DFT results

Within mBEEF, a neutral oxygen interstitial defect in ZrNb5N6 [R32] (48-atom cell, from the pure elements) (remark: doubtful: it includes the strain energy of another functional's geometry) is found to have an energy of formation of 0.47 eV.
a (100)-oriented Co3Pt4Ni surface [I4/mmm] (7.5 Å film) was studied in EAM (force field), where its surface energy per unit area equals 2.53 J/m2.
Within WC, the (10-10) surface of AlGeO3 [P-31m] (4.2 Å film) is found to have an electron affinity of 3.67 eV.
KNaTaNbO6 [Pmmm] was studied in rMGGAC, where its CBM effective mass equals 0.43 m_0.
Within HISS, a (110)-oriented film of LaCoPdP2 (about 8 Å thick ({100} on the underlying tetragonal axes), with Ru for the outermost Co) is found to have a computed band-gap energy of 0.00 eV.
An indium-on-tin substitution (site 2 of 4) in Sn2Si2Ge3 [Cm] (1 in 12) was studied in DFT-r2SCAN, where its a-axis length equals 7.179 Å, its b-axis lattice constant equals 4.144 Å, its cell parameter along the c axis equals 23.90 Å, its mean dopant-site bond length (CN = 4) equals 2.583 Å and its ΔV/V (per-atom volumes) equals -0.145 %.
a (001)-oriented Ti2CuAl surface [P2_1/m] (7.5 Å film) was studied in EAM (force field), where its surface energy per unit area equals 1.62 J/m2.
Within PBEsol+U, ZnCdO4 [P2_1/c] (remark: doubtful: it includes the strain energy of another functional's geometry) is found to have a ΔE_mix vs. Pa-3 ZnO2 and Pa-3 CdO2 of 26.84 meV atom⁻¹.
Within MACE-MPA-0 (machine-learned potential), Sc3Zr3MnSb2 [P-62m] is found to have an atomic volume of 21.9 Å^3/atom.
A niobium-on-indium substitution in Pd3In [Pm-3m] (1 in 8) was studied in optB88-vdW, where its mean density of states in a window of roughly ±0.4 eV centred on E_F equals 0.620 states/eV per atom.
Within optPBE-vdW, a (010)-oriented MgCu2SiSe3Te surface [Cm] (8.2 Å film) is found to have an electron affinity of 4.01 eV.
a (100)-oriented CrB-type tungsten monoboride surface (6.3 Å film) was studied in SevenNet-0 (machine-learned potential), where its surface energy per unit area equals 2.64 J/m2.
a (10-10)-oriented Al3PAs2 surface [P6_3mc] (3.4 Å film) was studied in DFT-HSE06, where its VBM depth below vacuum equals 6.16 eV.
3R-indium(II) selenide was studied in rev-vdW-DF2, where its computed HOMO-LUMO gap equals 0.190 eV.
Within MS1, a neutral copper-site vacancy (14-fold site) in MgTiCu4 [P4/mmm] (24-atom cell, from the pure elements) (remark: doubtful: it includes the strain energy of another functional's geometry) is found to have an energy of formation of 1.39 eV.
Within r2SCAN-L, RuRh2NiAl4 [P4mm] is found to have a mean density of states in a window of roughly ±0.4 eV centred on E_F of 0.308 states/eV per atom.